TiO2 with an amorphous structure, reaction Ti-O + H2O → Ti-OH + H-O of one molecule with one Ti-O bond, one site picked for a low-lying product, d(Ti–O) = 1.82 Å, ∠Ti–O–Ti = 146°, attacked Ti bound to 5 O, leaving O to 2 Ti by transition-state theory on r2SCAN+rVV10 (remark: not checked against measurements; a learned potential made the glass; other bonds change too; may be several orders of magnitude too high; the search is unsure in glasses with a metal; the attacked bond doesn't fully break; no tunnelling or back reaction) => log10 of the first-order rate constant in s⁻¹ at 25 °C for a molecule adjacent to the bond 7.5, log₁₀ k_eff (effective rate per bond in s⁻¹, equilibrium with 1 bar gas, 25 °C) -6.0
gas-phase reaction SiH3N(C(CH3)(NCH3))(CH3) → SiHN(C(CH3)(NCH3))(CH3) + H2 by transition-state theory on CCSD(T)//PBE0-D3(BJ) with Lindemann falloff (remark: the same calculation in ωB97M-V missed its lab check on main-group rates) => lg(k/s⁻¹) at 300 °C in 100 Pa of N2 -8.6